Calculated properties

formula  symmetry  system  method  result
AgC2K  #123  (110) plane strained biaxially by -0.75%  HSE06 hybrid DFT  lowest optical phonon at the zone centre (negative if imaginary) 66.76 cm⁻¹
TiAuAg2  I4/mmm  on the lattice of ScAuAg2  rSCAN  net moment 0.32 μB per atom
Al2INaS3  #8  -  DFT (PBEsol)  static permittivity 7.2
AlHfNi6  #187  -  HSE06 hybrid DFT  elastic constant C33 334.3 GPa; elastic constant C44 56.59 GPa; Poisson's ratio (Hill average) 0.335; longitudinal speed of sound in a polycrystal 5.412 km/s; transverse speed of sound in a polycrystal 2.698 km/s; elastic Debye temperature 395.2 K